Simulation summary

Q: What does SCAN give for a neutral vacancy on the phosphorus sublattice (V_P) in K3P (space group P6_3/mmc) (24-atom cell) (remark: doubtful)?
A: The total spin moment per cell is 1 μ_B.

Task: estimate the rSCAN result for CsKTeCl6 (space group F-43m) (remark: doubtful: it includes the strain energy of another functional's geometry).
Answer: formation energy referenced to the Fm-3m phases of Cs2TeCl6 and K2TeCl6 4.074 meV atom⁻¹

As measured, unstrained Li2O (Fm-3m) has a band gap of 8.0 eV (single crystal).
Q: What does B3LYP give for Li2O (space group R-3m) (under +1.6% of biaxial strain in the (111) plane)?
A: The computed maximum bandgap in the neighbourhood of the Fermi energy is 7.127 eV and the computed energy of the lowest unoccupied state relative to the highest occupied state is 7.127 eV.

Q: What does DFT (PBE) give for Sn12Si7Ge (space group Pm) (remark: doubtful: it includes the strain energy of another functional's geometry)?
A: The formation energy referenced to the Cm phases of Sn3Ge2 and Sn3Si2 is 3.408 meV atom⁻¹.

Q: What does r2SCAN+rVV10 give for BaScO2F (space group P4/mmm)?
A: The average volume per atom is 14.4 A^3/atom.

Task: estimate the RPBE result for neutral antisite molybdenum on the niobium sublattice (Mo_Nb) (site 2 of 2) in TiNb2MoN4 (space group P3m1) (32-atom cell).
Answer: average DOS within approximately ±0.4 eV of the Fermi level 0.397 states/eV per atom

Q: What does DFT (PBEsol) give for a (10-11)-oriented FePt2Ni2 surface (space group R-3m) (4.6 Å film)?
A: The average DOS within approximately ±0.2 eV of the Fermi level is 1.266 states/eV per atom, the DOS spin polarization near E_F is -35.26 % and the highest spin moment of any atom is 2.797 μ_B.

Q: What does DFT (r2SCAN) give for bismuth replacing sulfur (Bi_S) (site 2 of 2) in Zn3SSeTe (space group P3m1) (1 in 6)?
A: The substitutional energy is 3.15 eV.